First-principles data

beta-silicon nitride (#176), tantalum in an interstitial position, net magnetization 2 μB (q = +1), 1 μB (q = 0) / DFT-r2SCAN / mass-weighted atomic displacement between the relaxed +1 and 0 charge states 1.09 amu^½ Å / largest atomic displacement between the +1 and 0 charge states 0.08 Å
bilayer of PtSSe (Se-Pt-S from the bottom) on PtSSe (S-Pt-Se from the bottom) midway between AbC AbC and AbC BcA stacking, registry given bottom first, anions in caps / DFT (LDA) (remark: not checked against measurements) / bilayer energy minus that of the AbC AbC stacking sequence 49.91 meV per unit cell / vertical distance between the nearest atomic planes of adjacent layers 3.020 Å
rock-salt magnesia, silver substituting for magnesium, charge 0, spin 1/2, about D4h symmetry, nucleus: Mg with 6 O at 1.99 to 2.12 Å, 4.25 Å from the atom with the most spin, mean of 4 alike / DD-PBE0 on HSE06 geometries / C_Q(²⁵Mg) -5.72 MHz / ∫(ρ↑ − ρ↓) dV over the atom's Voronoi cell 0.002 electrons
amorphous 1:3:6 indium-gallium-zinc oxide, Zn atom (bonded to 4 O; 3.47 Å from the defect) at an O vacancy holding one H (charge -1; as H on metal; the missing O was bonded to 1 Ga and 3 Zn; nearest metals Zn at 1.5 Å, Ga at 1.7 Å, Zn at 2.0 Å, Zn at 2.3 Å and Ga at 3.4 Å) / DFT-r2SCAN (remark: not checked against measurements; a learned potential made the glass; metals trap two of the electrons, and in HSE06 such forms are almost never as stable as charge +1; without the cell's charged background, about 0.2 eV higher per unit of positive charge; with the core hole its sign may differ) / initial-state contribution to the Zn 1s binding energy shift from the average over Zn atoms in the defect-free film -0.13 eV / initial-state zinc 1s core-electron binding energy minus that of the same atom without the defect -0.07 eV
wurtzite zinc(II) oxide, copper-silicon pair (Cu_Zn–Si_Zn), charge +2, C1 symmetry, local vibrational mode: the 3rd highest of 4, mainly a stretch of O-Si / HSE06 at r²SCAN's lattice (remark: its lab check passed, but had no case like this) / harmonic vibrational frequency 826 cm-1
the reaction Cu(P(CH3)3)(acac)* → Cu(acac)* + P(CH3)3* on Al-terminated θ-CuAl2(001) precovered with 16.4 H per nm², 1.83 nm² cell, acac: acetylacetonate / optB88-vdW//rev-vdW-DF2 (remark: the same calculation in rev-vdW-DF2 missed its lab check on clean surfaces' barriers; the saddle has no imaginary mode on a rigid slab; the surface itself rearranges; the layer rearranges into a higher form than its reference, and a lower one may exist; may include a further rebuilding of the surface; the clean surface's value is doubtful) / change in apparent activation energy relative to the clean surface, both measured from the gas phase 2.06 eV
alpha-aluminum oxide, carbon-hafnium pair (C_Al–Hf_Al), charge +1, spin 1/2, about C3 symmetry, nucleus: Hf with 6 O at 1.99 to 2.08 Å, part of the defect, 3.09 Å from the atom with the most spin / DFT-HSE06 (remark: this charge is never the stable one; the isotropic part lacks core polarization) / smallest-magnitude principal value of the ¹⁷⁷Hf hyperfine tensor -5.21 MHz / principal component of A(¹⁷⁷Hf) with the second-largest magnitude -5.60 MHz / largest-magnitude principal value of the ¹⁷⁷Hf hyperfine tensor -5.60 MHz
shorted capacitor of wurtzite AlN (0001) on Pt(111) and under Ti-ended TiN(111), 8 cation planes thick, fcc Pt and rock-salt TiN strained to fit the film, abrupt single-domain model, at the bottom electrode / RPBE on r²SCAN+rVV10 geometries (remark: the same calculation in r2SCAN+rVV10 missed its lab check; an electrode reconstructed; includes any change in the interface's bonding) / electron barrier with polarization pointing away from the electrode minus that with it pointing toward the electrode -0.03 eV
homogeneous gas reaction B(CH₃)₃ + CH₃ → B(CH₂)(CH₃)₂ + CH₄ (abstraction route) / r²SCAN-D4//ωB97X-D3(BJ) / 298 K reaction enthalpy -33.8 kJ/mol
polar orthorhombic (Pca21) ZrO₂ with Y on 6.25% of the cation sites and H on 3.12% of the anion sites, zero pressure, one Zr₃₀Y₂O₆₂H₂ SQS / DFT-HSE06 (remark: not checked against measurements) / mean electronic dielectric constant 4.65
amorphous 3:1:2 indium-gallium-zinc oxide, Ga atom (bonded to 5 O; to 4 O without the defect; 3.25 Å from the defect) at an O vacancy with one H 4.0 Å away (charge -1; as H on metal; the missing O was bonded to 2 In and 2 Zn; the metals nearest to the vacant site are In at 1.3 Å, In at 1.7 Å, In at 2.8 Å, Zn at 3.8 Å and Ga at 3.8 Å) / LAK on r²SCAN geometries (remark: such values missed their lab check; a learned potential made the glass; metals trap two of the electrons, and in HSE06 such forms are almost never as stable as charge +1) / gallium-71 quadrupolar coupling C_Q -15.7 MHz
HZO (#7), cobalt substituting for hafnium, polar orthorhombic phase, Hf and Zr in alternate (001) planes, charge +1, spin 1, about C1 symmetry, nucleus: O with 1 Co at 1.85 Å and 2 Zr at 2.09 to 2.21 Å, 1.85 Å from the atom with the most spin / DD-PBE0 on HSE06 geometries (remark: a lower, rearranged state exists; the ground state is unsure) / isotropic hyperfine parameter a for ¹⁷O -4.17 MHz / ¹⁷O dipolar hyperfine coupling T (A∥ = a_iso + 2T) -6.92 MHz / nuclear quadrupole coupling constant of ¹⁷O -6.87 MHz / ∫(ρ↑ − ρ↓) dV over the atom's Voronoi cell 0.015 electrons
a-SiO_x with x = 1.75 (simulation cell: Si₄₀O₇₀), one N2 molecule, guest in the most stable position of one cell, its centre 3.39 Å from the nearest atom of the empty glass, nearest guest–host pair N–O at 3.22 Å / PBE0-D3(BJ) on r²SCAN+rVV10 geometries (remark: not checked against measurements; the glass is a bond-switching model) / gas insertion energy E_ins (w.r.t. the free gas, negative for binding) -0.32 eV
Ru (P63/mmc), randomly placed Cu atoms on Ru sites, 6.2 per 100 lattice sites / r²SCAN on PBEsol geometries / approximate Ru share of the projected DOS at the Fermi level 97 % / approximate Cu share of the projected DOS at the Fermi level 3 %
a-InGaO (In:Ga = 1:2), O atom (bonded to 2 In and 1 Ga; 2.85 Å from the defect) at an O vacancy holding one H (charge -1; as H on metal; the missing O was bonded to 2 In and 1 Ga; nearest metals In at 1.9 Å, In at 1.9 Å, Ga at 1.9 Å, In at 3.3 Å and Ga at 3.5 Å) / LAK on r²SCAN geometries (remark: such values missed their lab check; a learned potential made the glass; metals trap two of the electrons, and in HSE06 such forms are almost never as stable as charge +1) / ¹⁷O quadrupolar coupling constant C_Q 5.69 MHz
clean W(110), one impact of a neutral 75 eV Ar atom, impact along the surface normal, target point offset 0.1 Å from the center of the largest top-layer opening, initial lateral distances 1.57 and 1.73 Å to top W atoms, substrate temperature 0 K, depths referenced to the highest host atom, positive inward / r²SCAN molecular dynamics (remark: one trajectory, not a mean) / projectile kinetic energy E_k at time 22.2 fs 45.47 eV / projectile kinetic energy E_k at time 26.7 fs 41.72 eV / projectile kinetic energy E_k at time 31.5 fs 7.11 eV / projectile kinetic energy E_k at time 74.8 fs 3.58 eV / projectile kinetic energy E_k at time 183.5 fs 3.07 eV / projectile kinetic energy E_k at time 248.4 fs 3.68 eV
a-InZnO (In:Zn = 1:1), In atom (bonded to 5 O; 3.18 Å from the defect) at interstitial H (charge +1; as a hydroxyl; nearest metals Zn at 2.5 Å, Zn at 2.6 Å, Zn at 2.6 Å, In at 2.6 Å and In at 2.8 Å) / DFT-r2SCAN (remark: such values missed their lab check, which had only other elements; a learned potential made the glass) / indium-115 quadrupolar coupling C_Q -142 MHz / asymmetry η_Q of the quadrupole coupling tensor 0.85
GaF₃(011̄2) (5-fold-coordinated site), ligand transfer F* + SiCl4 → Cl* + SiFCl3, which hands Cl to a top Ga atom (originally bonded to 5 F; already with 1 Cl in place of as many F), A = 2.01 nm² per surface cell / ωB97M-V//r²SCAN+rVV10 (remark: r2SCAN+rVV10 missed its lab check on barriers; a higher saddle may lie on the way; other bonds change too; the saddle covers only a later part of the step; the saddle covers only part of the step) / reverse barrier from the adsorbed products 0.52 eV
vanadium (#229), chlorine in an interstitial position, ground-state configuration, Cl adjacent to 6 V, Cl₂ gas as the Cl reservoir / r²SCAN+rVV10 on rescaled r²SCAN geometries (remark: not checked against measurements; run without spin, though r2SCAN would give the crystal moments) / energy of solution ΔE_sol (ZPE not included) 0.58 eV / impurity solution energy after r2SCAN zero-point correction 0.64 eV
rhombohedral LAO, vanadium substituting for aluminum, minimum-energy configuration at every charge state / DFT-HSE06 (remark: rough, as the host's stress is far from linear; not checked against measurements) / relaxation volume in charge state +1 with the Fermi level at the valence band maximum 3.3 Å³ / trace of the relaxation volume tensor for q = +1, E_F at the CBM 1.8 Å³
gas-phase dissociation Pt(CO)2(NCMe) → Pt(CO)(NCMe) + CO, NCMe: acetonitrile / r²SCAN-D4//ωB97X-D3(BJ) (remark: not checked against measurements) / bond dissociation energy D_0 1.01 eV
yttrium volume diffusion in crystalline fcc rhodium / DFT-r2SCAN (remark: this method missed its lab check) / Y_Rh–V_Rh pair migration barrier 1.80 eV
one adsorbed S atom on an Pd(111) substrate / r²SCAN+rVV10 (remark: not checked against measurements; the slab's magnetism may be an artefact) / ΔE_ads from the free atom (negative = exothermic) -5.189 eV
Ge on Ga's site near the interface of amorphous Al2O3 on amorphous InGa3Zn2O8, 0.6 Å into the amorphous InGa3Zn2O8 from interface 1, at a site bonded to 4 O / TASK (remark: one site in one model; one charge is only metastable; the glass itself may hold the carrier; the same calculation in HSE06 missed its lab check) / thermodynamic transition level ε(+1/0) relative to the valence band maximum of amorphous InGa₃Zn₂O₈ 3.46 eV / thermodynamic transition level ε(+1/-1) relative to the valence band maximum of amorphous InGa₃Zn₂O₈ 2.83 eV
interstitial Au in amorphous Hf₄₁Si₁₁N₄₈, initially placed in the largest voids and relaxed, averaged over sites / DFT-r2SCAN (remark: a learned potential made the glass) / QTAIM charge of Au at the saddle point of the hop with the smallest migration barrier -1.37 e / QTAIM atomic volume of Au at the saddle point of the hop with the smallest migration barrier 27.4 Å³ / magnetic moment of Au at the saddle point of the lowest-barrier hop 0 μ_B / first-neighbor distance of Au at the saddle of the hop with the lowest activation energy 2.46 Å
(0001)-oriented wurtzite Zn₀.₆₇Mg₀.₃₃O between short-circuited iridium-terminated IrAl(001) electrodes, abrupt-interface single-domain slab with 8 cation planes, minority cations forming ordered zigzag chains, film lattice imposed in plane on CsCl-type IrAl / HSE06 band edges on the r²SCAN+rVV10 line-up (remark: this method missed its lab check; the electrode is strained by up to 6.2%; a band edge is near the Fermi level in r2SCAN+rVV10, so carriers may spill into the film) / n-type SBH (polarization away from the interface) 0.39 eV / electron barrier Φ_e at the interface with positive bound polarization charge 1.15 eV / Schottky barrier for holes Φ_Bp (P away from the contact) 3.05 eV / hole Schottky barrier height with polarization pointing toward the interface 2.29 eV
the gas-phase dissociative ionization e⁻ + LaCl2(OEt) → LaCl(OEt)⁺ + Cl + 2 e⁻ / CCSD(T)//ωB97X-D3(BJ) (remark: not checked against measurements) / 0 K thermochemical limit for the reaction 10.52 eV
monoclinic zirconium dioxide, chlorine-vacancy pair (Cl_O–V_O), charge +2, spin 1/2, on the O site with 3 Zr at a mean 2.09 Å and the O site with 3 Zr at a mean 2.09 Å, about C1 symmetry, nucleus: Cl with 4 Zr at 2.43 to 3.01 Å and 4 O at 2.70 to 2.77 Å, part of the defect, 3.88 Å from the atom with the most spin / DFT-HSE06 (remark: the isotropic part lacks core polarization; in a test radical the isotropic part was over 25% off the all-electron value) / Fermi contact term for ³⁵Cl 37.1 MHz / anisotropic ³⁵Cl hyperfine parameter b (A∥ = a + 2b) 3.66 MHz
amorphous 3:2:1 indium-gallium-zinc oxide, O atom (bonded to 3 In and 1 Zn; 3.14 Å from the defect) at interstitial H (charge -1; as a hydroxyl; nearest metals Ga at 2.4 Å, Ga at 2.5 Å, In at 2.6 Å, In at 2.9 Å and Ga at 3.3 Å) / DFT-r2SCAN (remark: such values missed their lab check; a learned potential made the glass; metals trap two of the electrons, and in HSE06 such forms are almost never as stable as charge +1) / ¹⁷O quadrupolar coupling constant C_Q -2.19 MHz / asymmetry η_Q of the quadrupole coupling tensor 0.56
alpha-gallium(III) nitride, fluorine-hydrogen pair (Fᵢ–Hᵢ), net magnetization 0 μB (q = +2), 1 μB (q = +1) / DD-r²SCAN (remark: the same atoms are lower as another defect; it has rearranged away from the named sites; one vibration describes it poorly; from an extrapolated curve; such values missed their lab check) / S_HR in charge state +2, from the geometry of charge state +1 55 / S_HR in charge state +1, from the geometry of charge state +2 130
alpha-quartz germania (#152), hafnium-phosphorus pair (Hf_Ge–P_Ge), charge 0, spin 1/2, about C1 symmetry, nucleus: Hf with 5 O at 1.92 to 2.23 Å, part of the defect, 4.63 Å from the atom with the most spin / DFT-HSE06 (remark: this charge is never the stable one) / ∫(ρ↑ − ρ↓) dV over the atom's Voronoi cell 0.005 electrons / d-orbital spin population in the atom's PAW sphere 0.004 electrons
H interstitial in amorphous In-Nb-O (In:Nb = 5:1), averaged over sites / HISS (remark: a learned potential made the glass; not checked against measurements; leaves out levels buried in the valence band, so may be too shallow; some of its traps are shallow in r2SCAN, and may ionise in a larger cell) / occupied single-particle defect level vs. conduction band minimum, q = -1, hydroxyl adjacent to two trapped electrons -1.78 eV